DFT results

According to PBEsol ΔSCF on r2SCAN geometries, a Ge substitutional on Al paired with a Mg substitutional on Al in wurtzite AlN (P63mc, hexagonal) (charge 0, atom: Mg with 4 N at 2.01 to 2.05 Å, part of the defect) (remark: such values missed their lab check, which had only other elements; the frozen core may make Mg's shifts 10 to 20% too large) has a core-level Mg 2p binding-energy shift (relative to Mg on Al's site at charge -1) of 0.54 eV. According to r2SCAN ΔSCF, a Mg substitutional on Ti paired with a vacant O site in tetragonal TiSrO3 (charge 0, on the O site with 2 Ti at 1.96 Å and 4 Sr at 2.76 Å, atom: Mg with 5 O at 1.93 to 2.00 Å, part of the defect) (remark: such values missed their lab check, which had only other elements; the frozen core may make Mg's shifts 10 to 20% too large) has a core-level Mg 2p binding-energy shift (relative to Mg on Ti's site at charge -2) of 0.35 eV, an initial-state part of the Mg 2p shift (relative to Mg on Ti's site at charge -2) of 0.37 eV and a final-state (screening) part of the Mg 2p shift (relative to Mg on Ti's site at charge -2) of -0.02 eV.